Computed values

## Ge [Fd-3m, No. 227], ordered Zn-for-Ge substitution (1 per 16 Ge sites), neutral Ge15Zn cell of symmetry F-43m, in tension along [111], other stresses relaxed
r²SCAN results
σ_true at 15% tensile strain: 13.2 GPa
σ_true at 17.5% tensile strain: 13.9 GPa
σ_true at 20% tensile strain: 14.0 GPa
σ_true at 22.5% tensile strain: 13.5 GPa

## W [Im-3m, No. 229], ordered Y-for-W substitution (1 per 16 W sites), neutral W15Y cell of symmetry Pm-3m, in tension along [100], other stresses relaxed
r²SCAN results
σ_true at 15% tensile strain: 28.0 GPa
σ_true at 17.5% tensile strain: 27.4 GPa